{"formula": "AlBi2FeO6", "sg": "R3", "xc": "PET-OMat-S (machine-learned potential)", "elastic stiffness coefficient c44 [GPa]": 47.73, "Poisson's ratio (Voigt–Reuss–Hill average)": 0.292, "polycrystalline longitudinal elastic wave velocity v_l [km s⁻¹]": 4.826, "speed of sound (shear waves, polycrystal) [km s⁻¹]": 2.614, "Debye temperature from elastic wave velocities [K]": 377.9}
{"formula": "NaBiHf2O6", "sg": "R3", "xc": "MACE-MPA-0 (machine-learned potential)", "elastic stiffness coefficient c44 [GPa]": 69.52, "Poisson's ratio (Voigt–Reuss–Hill average)": 0.260, "polycrystalline longitudinal elastic wave velocity v_l [km s⁻¹]": 5.058, "speed of sound (shear waves, polycrystal) [km s⁻¹]": 2.881, "Debye temperature from elastic wave velocities [K]": 397.9}
{"formula": "LiCd", "sg": "Pm-3m", "case": "at 1 GPa", "xc": "DFT (PBE)", "elastic stiffness coefficient c44 [GPa]": 35.39, "Poisson's ratio (Voigt–Reuss–Hill average)": 0.269}
{"formula": "VMo2N3", "sg": "R32", "xc": "SevenNet-l3i5 (machine-learned potential)", "elastic stiffness coefficient c44 [GPa]": 91.89, "Poisson's ratio (Voigt–Reuss–Hill average)": 0.342, "polycrystalline longitudinal elastic wave velocity v_l [km s⁻¹]": 7.643, "speed of sound (shear waves, polycrystal) [km s⁻¹]": 3.745, "Debye temperature from elastic wave velocities [K]": 586.3}
{"formula": "HgScF4", "sg": "R-3m", "xc": "SevenNet-0 (machine-learned potential)", "elastic stiffness coefficient c44 [GPa]": 13.34, "Poisson's ratio (Voigt–Reuss–Hill average)": 0.425, "polycrystalline longitudinal elastic wave velocity v_l [km s⁻¹]": 3.806, "speed of sound (shear waves, polycrystal) [km s⁻¹]": 1.373, "Debye temperature from elastic wave velocities [K]": 189.4}
{"formula": "Cr", "sg": "Im-3m", "xc": "DFT (LDA)", "remark": "doubtful", "elastic stiffness coefficient c44 [GPa]": 104.6, "Poisson's ratio (Voigt–Reuss–Hill average)": 0.309, "polycrystalline longitudinal elastic wave velocity v_l [km s⁻¹]": 7.888, "speed of sound (shear waves, polycrystal) [km s⁻¹]": 4.144, "Debye temperature from elastic wave velocities [K]": 623.9, "observed": "C44 = 100.8 GPa (bcc, single crystal, 298 K), Poisson's ratio = 0.21 (293 K), longitudinal speed of sound = 6.65 km/s (isotropic), transverse speed of sound = 4.03 km/s (isotropic), Debye temperature = 630 K (low-temperature value)"}
{"formula": "Hg4S3Se", "sg": "P3m1", "xc": "DFT (PBE)", "elastic stiffness coefficient c44 [GPa]": 12.40, "Poisson's ratio (Voigt–Reuss–Hill average)": 0.360, "polycrystalline longitudinal elastic wave velocity v_l [km s⁻¹]": 3.042, "speed of sound (shear waves, polycrystal) [km s⁻¹]": 1.424, "Debye temperature from elastic wave velocities [K]": 157.3}
{"formula": "SnGeS2", "sg": "P4/mmm", "xc": "MACE-MPA-0 (machine-learned potential)", "elastic stiffness coefficient c44 [GPa]": 14.22, "Poisson's ratio (Voigt–Reuss–Hill average)": 0.327, "polycrystalline longitudinal elastic wave velocity v_l [km s⁻¹]": 4.662, "speed of sound (shear waves, polycrystal) [km s⁻¹]": 2.364, "Debye temperature from elastic wave velocities [K]": 278.5}
{"formula": "SrHg2", "sg": "P6/mmm", "xc": "DFT (LDA)", "remark": "doubtful: the pseudopotential, basis or grid may have caused an error", "elastic stiffness coefficient c44 [GPa]": 24.99}
{"formula": "In5Al2Sb7", "sg": "R3m", "xc": "MACE-MPA-0 (machine-learned potential)", "elastic stiffness coefficient c44 [GPa]": 15.64, "Poisson's ratio (Voigt–Reuss–Hill average)": 0.310, "H_V (empirical estimate) [GPa]": 2.787, "polycrystalline longitudinal elastic wave velocity v_l [km s⁻¹]": 3.616, "speed of sound (shear waves, polycrystal) [km s⁻¹]": 1.898, "Debye temperature from elastic wave velocities [K]": 194.6}
{"formula": "MnFe2Ni9", "sg": "P4/mmm", "xc": "SevenNet-l3i5 (machine-learned potential)", "elastic stiffness coefficient c44 [GPa]": 105.9, "Poisson's ratio (Voigt–Reuss–Hill average)": 0.307, "polycrystalline longitudinal elastic wave velocity v_l [km s⁻¹]": 5.611, "speed of sound (shear waves, polycrystal) [km s⁻¹]": 2.962, "Debye temperature from elastic wave velocities [K]": 441.9}
{"formula": "K2CuCl4", "sg": "P4/mmm", "xc": "PET-OMat-S+D3(BJ) (machine-learned potential)", "remark": "not the ground state", "elastic stiffness coefficient c44 [GPa]": 8.27, "Poisson's ratio (Voigt–Reuss–Hill average)": 0.252, "polycrystalline longitudinal elastic wave velocity v_l [km s⁻¹]": 3.356, "speed of sound (shear waves, polycrystal) [km s⁻¹]": 1.933, "Debye temperature from elastic wave velocities [K]": 209.5}